DFT results

tetragonal YRh2Sn (P4/mmm) / r2SCAN / DOS(EF) (with SOC): 0.54 per eV per atom
orthorhombic VPd2Pt5 (Pbam) / r2SCAN / DOS(EF) (with SOC): 1.00 per eV per atom
tetragonal Sr2NiPt3Sb4 (P-4m2) / r2SCAN / DOS(EF) (with SOC): 0.55 per eV per atom
orthorhombic Sr3Pt2Al2 (Pbcm) / r2SCAN / DOS(EF) (with SOC): 0.50 per eV per atom
monoclinic Rb3Y2ThS6 (C2/m) / r²SCAN+rVV10 / DOS(EF) (with SOC): 0.35 per eV per atom
orthorhombic K2Pu2Br7 (Cmmm) / r²SCAN+rVV10 / DOS(EF) (with SOC): 0.85 per eV per atom
orthorhombic MnCr2Te4 (Fdd2) / r2SCAN / DOS(EF) (with SOC): 0.38 per eV per atom
hexagonal LaPt3Al2 (P6/mmm) / r2SCAN / DOS(EF) (with SOC): 0.31 per eV per atom / binding energy per atom relative to free atoms (SOC included): 5.58 eV/atom
orthorhombic Y3Pt7Ge2 (Cmmm) / r2SCAN / DOS(EF) (with SOC): 0.37 per eV per atom
tetragonal Zr2PtAu3 (P4mm) / r2SCAN / DOS(EF) (with SOC): 0.31 per eV per atom
rhombohedral Sn2BiSb (R-3m) / r²SCAN+rVV10 / DOS(EF) (with SOC): 0.45 per eV per atom
orthorhombic Y3Au2Zn2Si4 (Immm) / r2SCAN / DOS(EF) (with SOC): 0.38 per eV per atom